Simulation summary

Compound; Symmetry; System; Theory; Remark; Result
Ta2RuRh; Fm-3m; -; WC; -; "DOS within ~0.2 eV of EF 1.471 states/eV per atom; average vF 3.268 10⁵ m/s"
TaPt2; Immm; at 3 GPa; HSE06; -; lowest optical phonon frequency at Γ (imaginary shown as negative) 113.1 1/cm
NbVMn2; Fm-3m; using the NbVMo2 cell parameters; mBEEF; doubtful: the run may have ended in a false, metastable or unconverged electronic or spin state; magnetic moment 1.63 μ_B/atom
LiLuSiCO6; R3; -; PBEsol; -; "average electronic part of the relative permittivity 3.211; isotropically averaged refractive index n(λ → ∞) 1.792; double refraction (ne − no) -0.151"